{"formula": "CHCHCHCHCCH* + O* → CHCHCCHCCH* + OH* step on the (100) surface of Ir", "xc": "harmonic transition-state theory on optB88-vdW//rev-vdW-DF2", "remark": "the same calculation in rev-vdW-DF2 missed its lab check on barriers", "log10 of the forward rate constant in s⁻¹ (200 °C, per site at unit coverages)": -0.3, "log10 of the forward rate constant in s⁻¹ (300 °C, per site at unit coverages)": 2.0, "log10 of the forward rate constant in s⁻¹ (400 °C, per site at unit coverages)": 3.6, "log10 of the backward rate constant in s⁻¹ (300 °C, per site at unit coverages)": 1.0}